DFT results

crystal & case & method & remark & nuclear quadrupole coupling constant C_Q of ¹⁷O [MHz] \\
\hline
InGaZnO$_4$ quenched into the amorphous state at 270 K ps⁻¹ & O atom (bonded to 3 In and 1 Ga; 3.98 Å from the defect) at an O vacancy (charge +2; the missing O was bonded to 2 In and 2 Zn; nearest metals In at 2.2 Å, In at 2.4 Å, Zn at 2.7 Å, Zn at 2.9 Å and Zn at 3.1 Å) & LAK on r2SCAN geometries & such values missed their lab check; a learned potential made the glass & 2.39 \\